DFT results

crystal	space group	system	method	remark	result
tetragonal Co3 Fe2 Pt3	P-4m2, no. 115	+1.6% biaxial strain parallel to (001), zero out-of-plane strain	EAM (force field)	-	energy relative to the unstrained cell 8.295 meV/atom; mean in-plane stress, positive in tension 6.561 GPa
tetragonal Ag1 In2 Sn2	I4/mmm, no. 139	[110] axis strained uniaxially by +1%	PET-OMAD-S (machine-learned potential)	-	energy relative to the unstrained cell 0.154 meV/atom; uniaxial stress, positive in tension 0.200 GPa
cubic barium zirconate	Pm-3m, no. 221	[111] axis strained uniaxially by +0.5%	rigid-ion Morse (force field)	-	energy relative to the unstrained cell 0.247 meV/atom; uniaxial stress, positive in tension 1.074 GPa
Pt1 S2 Se4 Sn2	-	2D sheet, biaxial strain ε<sub>∥</sub> = +3.2%	PBEsol	-	energy relative to the unstrained cell 20.61 meV/atom; mean in-plane stress, positive in tension 2.532 N/m
hexagonal Ge3 Si1	P-6m2, no. 187	[0001] axis strained uniaxially by +2%	GFN1-xTB (tight binding)	-	energy relative to the unstrained cell 3.499 meV/atom; uniaxial stress, positive in tension 2.309 GPa
CH	P-3m1	+4.5% shear strain between [11-20] and [1-100]	PBE+D3(BJ)	-	energy relative to the unstrained cell 10.16 meV/atom; shear stress 11.42 GPa
trigonal Ga2 In1 O6 Sc1	P3m1, no. 156	(0001) biaxial strain, ε = +1%	PET-OMat-S+D3(BJ) (machine-learned potential)	-	energy relative to the unstrained cell 2.566 meV/atom; mean in-plane stress, positive in tension 3.431 GPa
Cd2SnZnO4	Pm	+2.4% biaxial strain in the (001) plane	r2SCAN+D3(BJ)	-	energy relative to the unstrained cell 5.902 meV/atom; mean in-plane stress, positive in tension 2.697 GPa
rhombohedral O3 Ti1 V1	R3c, no. 161	(11-20) biaxial strain, ε = -2.4%	PET-OMat-S+D3(BJ) (machine-learned potential)	-	energy relative to the unstrained cell 10.03 meV/atom; mean in-plane stress, positive in tension -6.461 GPa
trigonal Mo1 Se4 W1	P-3m1, no. 164	+4.5% biaxial strain parallel to (0001), zero out-of-plane strain	GFN1-xTB (tight binding)	-	energy relative to the unstrained cell 40.75 meV/atom; mean in-plane stress, positive in tension 6.915 GPa
rutile zinc fluoride	-	+3% strain along [001], no Poisson relaxation	LDA	-	energy relative to the unstrained cell 6.516 meV/atom; uniaxial stress, positive in tension 6.053 GPa
C (carbon)	-	2D sheet, uniaxial strain of +1.5% in the sheet plane, transverse to the shortest primitive vector	PET-MAD-S 1.6 (machine-learned potential)	-	energy relative to the unstrained cell 5.228 meV/atom; uniaxial stress, positive in tension 4.270 N/m
KNaI2	R-3m	-1.5% biaxial strain in the (0001) plane	PET-MAD-S 1.6 (machine-learned potential)	-	energy relative to the unstrained cell 1.322 meV/atom; mean in-plane stress, positive in tension -0.358 GPa
Cd2HgSTe2	Imm2	+1.6% uniaxial strain along [001]	LDA	-	energy relative to the unstrained cell 0.604 meV/atom; uniaxial stress, positive in tension 0.409 GPa
monoclinic Mo1 Se2 Te2 W1	Cm, no. 8	[010] axis strained uniaxially by -1.2%	rev-vdW-DF2	-	energy relative to the unstrained cell 1.604 meV/atom; uniaxial stress, positive in tension -1.817 GPa
monoclinic Mo1 Nb1 S8 Ti2	C2/m, no. 12	+1% biaxial strain parallel to (100), zero out-of-plane strain	CHGNet 0.3.0 (machine-learned potential)	-	energy relative to the unstrained cell 1.321 meV/atom; mean in-plane stress, positive in tension 1.119 GPa
AgInI2	-	sheet, +1.6% uniaxial strain along a shortest lattice vector	MACE-MPA-0 (machine-learned potential)	-	energy relative to the unstrained cell 0.457 meV/atom; uniaxial stress, positive in tension 0.169 N/m
trigonal S7 Se1 Sn2 Ti2	P3m1, no. 156	[1-100] axis strained uniaxially by -1.2%	PBE+D3(BJ)	-	energy relative to the unstrained cell 1.257 meV/atom; uniaxial stress, positive in tension -1.519 GPa
orthorhombic K<sub>2</sub>PO<sub>3</sub>F (potassium monofluorophosphate)	Pnma, no. 62	[100] axis strained uniaxially by +1.2%	r2SCAN	-	energy relative to the unstrained cell 0.211 meV/atom; uniaxial stress, positive in tension 0.579 GPa
trigonal Al3 As1 Sb2	P3m1, no. 156	(11-20) biaxial strain, ε = -3%	LDA (VWN)	doubtful: it includes the strain energy of another functional's geometry	energy relative to the unstrained cell -4.873 meV/atom
S8 Sn3 Zr1	-	2D sheet, uniaxial strain of -1.5% in the sheet plane, transverse to the shortest primitive vector	MACE-MPA-0 (machine-learned potential)	-	energy relative to the unstrained cell 1.872 meV/atom; uniaxial stress, positive in tension -1.008 N/m
trigonal Ni1 Pt1 Ru2	P3m1, no. 156	(0001) biaxial strain, ε = -1%	PET-OMAD-S (machine-learned potential)	-	energy relative to the unstrained cell 4.586 meV/atom; mean in-plane stress, positive in tension -5.695 GPa
hexagonal C1 Ca1 F1 K1 O3	P-6m2, no. 187	(0001) biaxial strain, ε = +2%	PBE	-	energy relative to the unstrained cell 3.265 meV/atom; mean in-plane stress, positive in tension 1.994 GPa
orthorhombic Co1 Pt1 Si2	Pmc2<sub>1</sub>, no. 26	(001) biaxial strain, ε = +0.75%	MACE-MPA-0 (machine-learned potential)	-	energy relative to the unstrained cell 1.492 meV/atom; mean in-plane stress, positive in tension 2.361 GPa
monoclinic Ba1 O12 Sb4 Sr1	P2/m, no. 10	-2.25% biaxial strain parallel to (001), zero out-of-plane strain	MACE-MPA-0 (machine-learned potential)	-	energy relative to the unstrained cell 15.69 meV/atom; mean in-plane stress, positive in tension -7.404 GPa
trigonal Ga1 N2 Y1	P3m1, no. 156	(0001) biaxial strain, ε = +1.2%	PBEsol	-	energy relative to the unstrained cell 1.900 meV/atom; mean in-plane stress, positive in tension 1.729 GPa
monoclinic Na1 Ni1 Se2	C2/c, no. 15	(001) biaxial strain, ε = -1%	PET-OMat-S (machine-learned potential)	doubtful: it relaxed to a cell whose proportions differ from the given one's by over 8%	energy relative to the unstrained cell 0.772 meV/atom; mean in-plane stress, positive in tension -0.566 GPa
rhombohedral As1 Sb3	R-3m, no. 166	(0001) biaxial strain, ε = +3%	LDA	-	energy relative to the unstrained cell 16.29 meV/atom; mean in-plane stress, positive in tension 2.958 GPa
monoclinic Fe1 S1 Se1 Zn1	Cm, no. 8	(001) biaxial strain, ε = +1.6%	CHGNet 0.3.0 (machine-learned potential)	doubtful	energy relative to the unstrained cell 1.398 meV/atom; mean in-plane stress, positive in tension 0.858 GPa
Nb1 S1 Se1	-	2D sheet, biaxial strain ε<sub>∥</sub> = +3%	SevenNet-0 (machine-learned potential)	-	energy relative to the unstrained cell 20.30 meV/atom; mean in-plane stress, positive in tension 3.128 N/m
orthorhombic Ge1 Si1	Imm2, no. 44	-1.5% biaxial strain parallel to (001), zero out-of-plane strain	PET-OMat-S (machine-learned potential)	-	energy relative to the unstrained cell 5.630 meV/atom; mean in-plane stress, positive in tension -2.655 GPa
Ba2OS	R-3m	+1% biaxial strain in the (0001) plane	PET-OMat-S (machine-learned potential)	-	energy relative to the unstrained cell 1.528 meV/atom; mean in-plane stress, positive in tension 0.890 GPa